N on O's site with added F near the interface of amorphous HfO2 on amorphous In2O3, 0.6 Å into the amorphous In2O3 from interface 1 / TASK (remark: one site in one model; a metastable level in HSE06; the glass itself may hold the carrier; its depth differs with its charge; the same calculation in HSE06 missed its lab check) / -1/-2 trap level above the valence band edge of amorphous In2O3 1.78 eV